Formula & Symmetry & Functional & Remark & Result \\
\hline
CsSmMnSe$_3$ & #63 & r2SCAN+rVV10 & - & shear modulus of elasticity 17.2 GPa; elastic modulus 42.6 GPa; Poisson ratio 0.24; ρ 5.13 g/cm3; bulk modulus (K) 25.4 GPa; universal elastic anisotropy (A$_U$) 1.3 \\
Mn$_3$Ga & #99 & r²SCAN & - & unscreened Drude plasma energy 2.98 eV; minimum unscreened plasma energy over polarizations 2.53 eV; first (lowest) plasmon energy 16.51 eV; −Re(ε)/Im(ε) at a wavelength of 633 nm 0.07; solar absorptance of an opaque sample 40 %; luminous transmittance T$_{lum}$ for a 10 nm thin film 24 % \\
Cs$_2$KCo(CN)$_6$ & #14 & r²SCAN & - & Pugh ratio (K/G) 2.91; longitudinal speed of sound 3.17 km s⁻¹; shear wave velocity 1.54 km s⁻¹; average elastic wave velocity v$_m$ 1.73 km s⁻¹; Debye temperature 185 K; minimum lattice thermal conductivity κ$_{min}$ 0.45 W m-1 K-1 \\
HfZrTi$_2$As$_2$ & #107 & r²SCAN & metallic, and in good metals electrons carry most of the heat & Pugh ratio (K/G) 1.91; longitudinal speed of sound 5.55 km s⁻¹; shear wave velocity 3.08 km s⁻¹; average elastic wave velocity v$_m$ 3.43 km s⁻¹; Debye temperature 394 K; minimum lattice thermal conductivity κ$_{min}$ 0.97 W m-1 K-1 \\
Fe$_2$HfSnO$_6$ & #1 & r2SCAN+U shifted to the HSE06 gap & - & theoretical absorption edge offset above E$_g$ 0.78 eV; lowest photon energy with direct absorption coefficient α$_{dir}$ ≥ 10 μm⁻¹ 4.93 eV; direct absorption coefficient at 589 nm 0.00 per μm; ideal solar cell efficiency for a 0.5 μm thick absorber with direct absorption only 2.2 % \\
Hf$_4$ZnPN$_2$ & #187 & r²SCAN & metallic, and in good metals electrons carry most of the heat & Pugh ratio (K/G) 1.50; longitudinal speed of sound 5.29 km s⁻¹; shear wave velocity 3.14 km s⁻¹; average elastic wave velocity v$_m$ 3.48 km s⁻¹; Debye temperature 419 K; minimum lattice thermal conductivity κ$_{min}$ 1.1 W m-1 K-1 \\
TaFe6P4 & P-6m2 & r²SCAN & metallic, and in good metals electrons carry most of the heat & Pugh ratio (K/G) 1.59; longitudinal speed of sound 5.89 km s⁻¹; shear wave velocity 3.45 km s⁻¹; average elastic wave velocity v$_m$ 3.82 km s⁻¹; Debye temperature 502 K; minimum lattice thermal conductivity κ$_{min}$ 1.4 W m-1 K-1 \\
Ti$_5$Nb$_5$Si$_6$ & #38 & r²SCAN & - & nearest-neighbour Ti–Ti distance 2.54 angstrom; nearest-neighbour Nb–Si distance 2.58 angstrom; nearest-neighbour Ti–Si distance 2.60 angstrom \\
GaHfTa$_2$N$_2$ & #194 & r²SCAN & - & bandgap calculated with spin–orbit coupling (SOC) 0.00 eV \\
CaLa3VO8 & Cmcm & r²SCAN & - & V$_{zz}$ at the Ca nucleus -1.32 ×10²¹ V/m²; η$_Q$(Ca) 0.25; absolute value of eQV_zz/h at the calcium nucleus 1.30 MHz; highest-frequency Ca NQR line 0.277 MHz; V$_{zz}$ at the V nucleus 2.84 ×10²¹ V/m²; η$_Q$(V) 0.39 \\
LaAu$_2$In & #194 & r²SCAN & - & DOS at E$_F$ with SOC 0.51 per eV per atom \\
CeTcSi & #62 & r²SCAN & - & average atomic basin volume of cerium from Bader analysis 19.3 Å^3; average atomic basin volume of technetium from Bader analysis 19.0 Å^3; average atomic basin volume of silicon from Bader analysis 16.6 Å^3 \\